First-principles data

InPdTi (Cmcm, orthorhombic) / HSE (remark: doubtful: it includes the strain energy of another functional's geometry) / formation energy from the elements -0.56 eV per atom
ordered KYSe₀.₅S₁.₅ (Cm, monoclinic) / vdW-DF2 / formation energy from the elements -2.16 eV per atom
ordered Ta₀.₅Nb₀.₅W₂ (Cmm2, orthorhombic) / HSE (remark: doubtful: it includes the strain energy of another functional's geometry) / formation energy from the elements -0.03 eV per atom
PtZrHfTe₆ (P3m1, trigonal) / LDA / formation energy from the elements -0.71 eV per atom
CdLiNaO₂ (C2/m, monoclinic) / LDA (remark: doubtful: it includes the strain energy of another functional's geometry) / formation energy from the elements -1.58 eV per atom
AlPSe₃ (C2/m, monoclinic) / PBEsol+D3 (remark: doubtful: it includes the strain energy of another functional's geometry) / formation energy from the elements -0.34 eV per atom
GaNiRhSc (F-43m, cubic) / mBEEF / formation energy from the elements -0.79 eV per atom
CuIr₂Y₂ (Immm, orthorhombic) / HSE / formation energy from the elements -0.74 eV per atom
In₂PBi (I-42d, tetragonal) / revTPSS (remark: doubtful: it includes the strain energy of another functional's geometry) / formation energy from the elements 0.02 eV per atom
Pt₃S₂SeOTe₂ (Cm, monoclinic) / HSE (remark: doubtful: it includes the strain energy of another functional's geometry) / formation energy from the elements -0.34 eV per atom
Cu₃GeS₄ (I-42m, tetragonal) / LDA / formation energy from the elements -0.46 eV per atom
Al₂Ga₃In₂P₇ (R3m, rhombohedral) / SCAN+rVV10 (remark: doubtful: it includes the strain energy of another functional's geometry) / formation energy from the elements -0.46 eV per atom
ZnIr₃Sc₂ (P-3m1, trigonal) / HSE / formation energy from the elements -0.93 eV per atom
VO₃ (R-3m, rhombohedral) / r²SCAN / formation energy from the elements -1.76 eV per atom
Ba2AgP (R-3m) / LDA (remark: doubtful: it includes the strain energy of another functional's geometry) / formation energy from the elements -0.56 eV per atom
PdRhTi₄ (P4/mmm, tetragonal) / AM05 / formation energy from the elements -0.55 eV per atom
ordered Ba₁.₅Sr₀.₅Pd₂Ag (C2, monoclinic) / GGA-PBEsol / formation energy from the elements -0.47 eV per atom
ordered CsLaS₀.₅Se₁.₅ (P3m1, trigonal) / BLYP (remark: doubtful: it includes the strain energy of another functional's geometry) / formation energy from the elements -1.93 eV per atom
InCsBr₃ (Imm2, orthorhombic) / r²SCAN+rVV10 (remark: doubtful: it includes the strain energy of another functional's geometry) / formation energy from the elements -1.57 eV per atom
GaAuS₂ (I-42m, tetragonal) / SevenNet-l3i5 (machine-learned potential) / formation energy from the elements -0.40 eV per atom
TlKS₅ (Cm, monoclinic) / SCAN (remark: doubtful: it includes the strain energy of another functional's geometry) / formation energy from the elements -0.47 eV per atom
AgSrSi (I-4m2, tetragonal) / TM / formation energy from the elements -0.29 eV per atom
MgZnSe2 (R3m) / GGA-PBEsol / formation energy from the elements -0.92 eV per atom
Al₂GaBP₄ (Pm, monoclinic) / optPBE-vdW / formation energy from the elements -0.45 eV per atom